DFT results

Formula & Space group & Case & Functional & Remark & Result \\
\hline
reaction Ti(N(CH3)2)4(g) + 2 SiCl4(g) + 2 H2(g) → TiSi2(s) + 4 CH3NCH2(g) + 8 HCl(g) & - & - & ωB97M(2) with measured sublimation enthalpies and rev-vdW-DF2's formation energy of the solid & the same calculation in ωB97M-V missed its lab check & change in enthalpy on reaction, ΔH, at 298 K 9.99 eV \\
single tungsten adatom on tungsten (110) with germanium on a quarter of the top-layer lattice sites & - & - & PBEsol & not checked against measurements; the added element's arrangement is assumed & surface migration energy by the hopping mechanism, easiest direction 1.050 eV; surface exchange barrier 0.221 eV \\
an isolated pair of neutral F and Nb atoms & - & lowest electronic state found, classical scattering by the repulsive part of the potential, by centre-of-mass energy & scalar-relativistic MP2 & not checked against measurements & diffusion cross section at 100 eV 2.68 Å²; diffusion cross section at 300 eV 1.65 Å²; diffusion cross section at 1000 eV 0.845 Å² \\
W_Sc in ScSi(010) (Sc termination, depth 4.8 Å) & - & axes c < a < b & r2SCAN+rVV10 on rescaled rev-vdW-DF2 geometries & the same calculation in rev-vdW-DF2 missed its lab check on pure metals; run without spin, though it may be magnetic & W-for-Sc substitution energy vs. solid tungsten and scandium 2.24 eV \\
monoclinic HfO2 & P21/c & Co on Hf's site, charge -2, spin 3/2, about C1 symmetry, nucleus: Hf with 7 O at 1.97 to 2.29 Å, 3.84 Å from the atom with the most spin & PBEsol on HSE06 geometries & hardly checked against measurements for such a metal; the isotropic part lacks core polarization & ¹⁷⁷Hf Fermi contact hyperfine interaction 4.84 MHz; b(¹⁷⁷Hf) in A∥ = a + 2b 0.28 MHz \\
α-Al2O3 & R-3c & Sb on Al's site, charge -1, spin 1/2, about C3 symmetry, nucleus: Al with 6 O at 1.85 to 2.00 Å, 4.63 Å from the atom with the most spin, mean of 3 alike & HSE06 & - & ²⁷Al nuclear quadrupole coupling constant (NQCC) 2.67 MHz; η 0.29; integrated spin magnetization in the atom's Voronoi volume 0.002 electrons; s contribution to the site's PAW-sphere spin magnetisation 0.001 electrons; p-orbital spin population in the atom's PAW sphere 0.001 electrons \\
Ta & Im-3m, cubic & Ta-site S at the energy barrier top for 1/2[1-11] shear on (110) & r²SCAN & not checked against measurements; a lower structure may be missing & ΔE_seg (site adjacent to the fault plane, nearest position, negative = segregation favored) -0.801 eV; Δγ per 1% of sites (dilute random solution estimate) -28.3 mJ/m² \\
AlMe3 adsorbed on β-Si3N4(10-10) with 4.5 NH2 and 4.5 NH per nm² & - & coverage 0.76 × 10¹⁴ cm⁻², molecular state & rev-vdW-DF2//r2SCAN+rVV10 & not checked against measurements; counts from the monomer, though the vapour can be largely dimers & ΔE_ads (negative means binding) -1.45 eV \\
amorphous InGaZnO₄ cooled from the melt at 270 K/ps & - & Ga atom (bonded to 4 O; 3.17 Å from the defect) at interstitial H (charge -1; as a hydroxyl; nearest metals Ga at 2.4 Å, In at 2.5 Å, Zn at 2.6 Å, In at 2.7 Å and Zn at 2.7 Å) & HSE06 on r2SCAN geometries & such values missed their lab check; a learned potential made the glass; it may ionize in a larger cell; metals trap two of the electrons, and in HSE06 such forms are almost never as stable as charge +1; includes a lasting rearrangement of the glass & nuclear quadrupole coupling constant C_Q of ⁷¹Ga 21.6 MHz \\
adsorbate-free Mo(110) surface & - & ordered monolayer of the alkyne C12H5F17 (R-C≡CH → RCC* + ½ H2, R = 1H,1H,2H,2H-perfluorodecyl), 2.86 molecules per square nanometre, with 1 in the computational cell & r2SCAN+rVV10 on rev-vdW-DF2 geometries & this kind of calculation missed its lab check; such changes were mostly too negative & coating-induced work function change 0.41 eV \\
amorphous In_1Ga_1Zn_2O_x & - & - & r²SCAN & a learned potential made the glass & electronic dielectric constant ε∞ 4.01; density 5.67 g/cm³ \\
amorphous In-Zn oxide (In:Zn = 1:1) & - & Zn atom (bonded to 4 O; 3.53 Å from the defect) at an O vacancy (charge 0; the missing O was bonded to 2 In and 1 Zn; nearest metals Zn at 1.7 Å, In at 1.7 Å, In at 2.1 Å, In at 3.2 Å and In at 3.4 Å) & HSE06 on r2SCAN geometries & such values missed their lab check; a learned potential made the glass & ⁶⁷Zn C_Q -29.7 MHz \\
Si:Al (Fd-3m, [Al] = 2.3×10²⁰ cm⁻³, 0.463% of Si sites) & - & periodically repeated neutral dopants, lattice constants fixed at the undoped r2SCAN values, no SOC & r²SCAN & the same calculation in HSE06 missed its lab check & calculated change in Eg on adding as many holes to the undoped host in jellium 0.005 eV; hole optical effective mass (undoped host, same hole concentration, jellium background) 0.333 m₀; unscreened plasmon energy of the undoped host at matched hole density in a homogeneous neutralizing background 0.975 eV \\
clean Si(100)-p(2×2) with buckled dimers & - & reaction PH3 → PH2* + H*, 10 Pa gas pressure, 1.18 nm² cell & transition-state theory on r2SCAN+rVV10 & this method missed its lab check on sticking probabilities; a by-product's leaving isn't counted; a lower path may exist; the product can fall back, so it assumes a further step that takes 1 s & log10 of the net rate per site in s⁻¹ at 150 °C, ignoring competing reactions 4.6; log10 of the net rate per site in s⁻¹ at 250 °C, ignoring competing reactions 4.6; log10 of the net rate per site in s⁻¹ at 350 °C, ignoring competing reactions 4.5; log10 of the net rate per site in s⁻¹ at 450 °C, ignoring competing reactions 3.8 \\
N₂(ads) on NiSi(111) with Ni/Si termination & - & - & rev-vdW-DF2 & - & adsorption zero-point energy difference, adsorbed minus free state 0.06 eV; Bader charge on the adsorbate (net) -2.27 e; ΔΦ upon adsorption (1 adsorbate per 1.16 nm²) 0.10 eV; highest unscaled harmonic adsorbate frequency ω_max 942 cm⁻¹ \\
GeF₃-OSiH₃ + HF + H₃O⁺ reaction (aqueous, Ge-O cleavage, SiGe oxide cluster model) & - & 3 additional explicit water molecules, 1 M preassociated etchant, associative pathway & r2SCAN-D4/SMD//B3LYP-D4 & this method missed its lab check; in ωB97M-V/SMD it lies below a neighboring minimum, so is no barrier from that side & ΔG‡ for H transfer via TS3 measured from the separated reactants at 25 °C -35.3 kJ/mol \\
P substituting for Sc at the Σ5 (210)[001] symmetric tilt grain boundary in L12 Al3Sc & - & 2.68 solute atoms per nm² & r2SCAN + Landauer transport & this method missed its lab check on pure metals' clean boundaries; may not be converged & RA_doped − RA_clean 0.37 fΩ m²; specific resistance 1.91 fΩ m²; mean electron reflectance 52.3 %; G/A (Landauer) 0.2742 ×10¹⁵ S/m² \\
hafnium zirconium oxide (HfZrO₄) & Pc, monoclinic & titanium dopant on a hafnium site (Ti_{Hf}), polar orthorhombic phase, Hf and Zr in alternate (001) planes, charge +1, spin 1/2, about C1 symmetry, nucleus: Zr with 7 O at 2.03 to 2.29 Å, 2.29 Å from the atom with the most spin & r2SCAN on HSE06 geometries & hardly checked against measurements for such a metal; a lower, rearranged state exists; the isotropic part lacks core polarization; in a test radical the isotropic part was over 25% off the all-electron value & b(⁹¹Zr) (axial hf coupling, A∥ = a + 2b) -0.69 MHz \\
gaseous IrClBr3 & - & name: tribromochloroiridium & ωB97M-V//ωB97X-D3(BJ) & - & Ir(5d) character of the attached electron's orbital at the anion's equilibrium geometry 64 %; Br(4p) character of the attached electron's orbital at the anion's equilibrium geometry 27 %; Cl(3p) character of the attached electron's orbital at the anion's equilibrium geometry 9 %; √⟨r²⟩ of the excess-electron orbital at the anion's equilibrium structure 1.9 Å \\
tungsten nitride (WN) & Pm-3m, cubic & F at a vacancy trap on the W sublattice, F coordination: 3 W, host N off-site, includes vacancy creation, reference states: gaseous F₂ for F, pure element for removed W & PBEsol on rescaled r2SCAN geometries & not checked against measurements & solution energy E_sol excluding zero-point energy 0.34 eV; ZPE-corrected solution energy (ZPE from r2SCAN) 0.37 eV \\
Be-substituted Zn₀.₆₇Mg₀.₃₃O in the rocksalt structure (Be cation-site fraction 8.33%) & - & stress-free, Zn₂₈Mg₁₆Be₄O₄₈ SQS supercell, one configuration & PBEsol & the same calculation in r2SCAN+rVV10 missed its lab check & relative energy (wurtzite phase = 0) 119.7 meV per formula unit \\
bct In & - & single-crystalline, specularity parameter p = 0, average over crystal orientations & r2SCAN + a Boltzmann size-effect model & not checked against measurements & resistivity of a 5 nm wide square wire at 295 K 24.7 μΩ-cm; resistivity of a 10 nm wide square wire at 295 K 17.1 μΩ-cm; resistivity of a 20 nm wide square wire at 295 K 13.4 μΩ-cm; resistivity of a 50 nm wide square wire at 295 K 11.3 μΩ-cm \\
e + Cu(O₂CH)₂ → O₂CH + Cu(O₂CH)+ + 2e (dissociative ionization, gas phase) & - & - & ωB97M-V//ωB97X-D3(BJ) & not checked against measurements & 0 K thermochemical limit for the reaction 12.53 eV \\
surface reaction Ru(C₂H₅)(CO)₂_ads → Ru(CO)₂_ads + C₂H₅_ads over Ru(0001) & - & - & RPBE//rev-vdW-DF2 & this method puts whole depositions too far uphill & reaction energy at infinite separation of the adsorbed species 0.50 eV \\
orthorhombic GeSe & - & carbon at an interstitial site (Cᵢ) & r2SCAN+rVV10 & - & Bader charge on C for defect charge state q = +2 -1.02 e; Bader charge on C for defect charge state q = +1 -1.07 e; Bader charge on C for defect charge state q = 0 -1.14 e; Bader charge on C for defect charge state q = -1 -1.17 e; Bader charge on C for defect charge state q = -2 -1.22 e \\
Ag & - & complex formed by a titanium substitutional and a single vacancy (Ti_{Ag}–V_{Ag}), at the energy minimum of the migration path & r²SCAN & a rival form or path lies close; a doubtful electronic state; the same calculation in PBEsol missed its lab check & lowest eigenvalue of the elastic dipole tensor (positive for lattice expansion) -3.3 eV; P2, elastic dipole tensor eigenvalue with P1 ≤ P2 ≤ P3 (positive for expansion) -3.1 eV; P1 (elastic dipole principal values ordered P1 ≥ P2 ≥ P3, positive for dilatation of the crystal) -3.1 eV \\
antiparallel bilayer of SnS2 on GaS with its upper layer shifted 5/12 of the cell's long diagonal from AbbA AcB stacking & - & sites lettered from the bottom, anions in capitals, strained to a common lattice, AbbA BaC is at 1/3 & r2SCAN+rVV10 & not checked against measurements & stacking energy relative to AbbA BaC 8.13 meV per unit cell; interlayer gap Δz between the interfacial atomic planes 3.208 Å; electrostatic potential jump from the vacuum below to the vacuum above -24.5 mV \\
wurtzite GaN doped with Sc (16.7% of all cation sites), with the dopants restricted to alternating c-planes & - & Ga₄₀Sc₈N₄₈ periodic cell, no epitaxial constraint, relaxed lattice & r2SCAN+rVV10 & - & mean Born effective charge of Ga, ⊥ c 2.68 e; mean transverse (Born) effective charge Z*T of Ga for displacement and polarization along c 2.78 e; mean Born effective charge of Sc, ⊥ c 3.04 e; mean transverse (Born) effective charge Z*T of Sc for displacement and polarization along c 3.21 e; mean Born effective charge of N, ⊥ c -2.74 e; mean transverse (Born) effective charge Z*T of N for displacement and polarization along c -2.85 e \\
Si₄₄O₆₆ model of amorphous SiOₓ with x = 1.5 & - & reaction Si-O + H2O → Si-OH + H-O of one molecule with one Si-O bond, for one 1.63 Å Si–O bond selected for low product energy, attacked Si coordinated by 4 O, leaving O by 2 Si, Si–O–Si angle 153° & transition-state theory on r2SCAN+rVV10 & not checked against measurements; the glass is a bond-switching model; no tunnelling or back reaction & common logarithm of the preexponential factor A in s⁻¹ (T = 900 °C, zero-point contribution included) 12.5 \\
aqueous half-reaction [Cu(C3H2O4)(H2O)3] + e⁻ ⇌ [Cu(C3H2O4)(H2O)2]⁻ + H2O & - & ligand, in any protonation state: malonate & LC-ωPBE-D3(BJ)/SMD//B3LYP-D4 with no outer waters and a literature proton hydration energy & the same calculation in ωB97M-V/SMD missed its lab check; the method's mean absolute error on like measurements is 0.44 V & standard reduction potential vs. SHE 0.04 V \\
amorphous SiO₂ with 4.1 OH per 100 Å² of surface & - & tetrakis(dimethylamido)zirconium adsorbed on a full inhibitor layer of acetic acid (bound by AcOH + OH* → C2H3O2* + H2O; 3.4 per nm²), 10 Pa gas pressure, 1.45 nm² cell & transition-state theory on r2SCAN+rVV10 & not checked against measurements; one patch of a glass that a learned potential made; the slab has a lower form; with estimated vibrations & log10 of the fractional coverage of physisorbed or chemisorbed intact molecules in equilibrium with the gas at 250 °C, not counting reactions -8.7 \\
Rh(EtCp)(chd) adsorbed on Rh(111) precovered with 10.2 H per nm² & - & 1.57 nm² cell, chd: 1,3-cyclohexadiene & rev-vdW-DF2 & - & Bader charge on the adsorbate (net) 0.22 e; ΔWF on adsorption -1.39 eV; highest unscaled harmonic adsorbate frequency ω_max 3134 cm⁻¹ \\